Computed values

formula; symmetry; method; result
C2H12N6O8S2Zn; I-42d, No. 122; r2SCAN+rVV10 shifted to the HSE06 gap; "static index of refraction (electronic only) 1.55; optical dielectric constant 2.41; optical constant n at 589 nm 1.57; static electronic birefringence 0.008; birefringence value (Δn) at λ = 589 nm 0.009; Abbe's number 63"
LiCa2LaSe4; P2/m; r2SCAN+rVV10 shifted to the HSE06 gap; "static index of refraction (electronic only) 2.36; optical dielectric constant 5.58; optical constant n at 589 nm 2.52; static electronic birefringence 0.064; birefringence value (Δn) at λ = 589 nm 0.073; E_onset (direct absorption, α = 1/μm) 3.11 eV"
PdKCsTe2; Imm2, No. 44; r2SCAN+rVV10 shifted to the HSE06 gap; "static index of refraction (electronic only) 2.59; optical dielectric constant 6.73; optical constant n at 589 nm 3.45; static electronic birefringence 0.899; birefringence value (Δn) at λ = 589 nm 2.201; E_onset (direct absorption, α = 1/μm) 2.14 eV"
HfCu2Sr2Se5; C2/m, No. 12; r2SCAN shifted to the HSE06 gap; "static index of refraction (electronic only) 2.82; optical dielectric constant 7.96; optical constant n at 589 nm 3.08; static electronic birefringence 0.265; birefringence value (Δn) at λ = 589 nm 0.525; E_onset (direct absorption, α = 1/μm) 1.06 eV"
Rb3CsBr4; Cmmm, No. 65; r2SCAN+rVV10 shifted to the HSE06 gap; "static index of refraction (electronic only) 1.61; optical dielectric constant 2.58; optical constant n at 589 nm 1.63; static electronic birefringence 0.001; birefringence value (Δn) at λ = 589 nm 0.001; Abbe's number 38"
Cd3AsI2Br; Pm, No. 6; r2SCAN+rVV10 shifted to the HSE06 gap; "static index of refraction (electronic only) 2.28; optical dielectric constant 5.21; optical constant n at 589 nm 2.55; static electronic birefringence 0.068; birefringence value (Δn) at λ = 589 nm 0.160; E_onset (direct absorption, α = 1/μm) 1.97 eV"
BiSr2NaO; P4/mmm, No. 123; r2SCAN shifted to the HSE06 gap+SOC; "static index of refraction (electronic only) 2.91; optical dielectric constant 8.48; optical constant n at 589 nm 3.01; static electronic birefringence 0.403; birefringence value (Δn) at λ = 589 nm 0.191; E_onset (direct absorption, α = 1/μm) 0.58 eV"
C20H16N2O; P-1; r2SCAN+rVV10 shifted to the HSE06 gap; "static index of refraction (electronic only) 1.87; optical dielectric constant 3.51; optical constant n at 589 nm 1.95; static electronic birefringence 0.233; birefringence value (Δn) at λ = 589 nm 0.267; Abbe's number 15"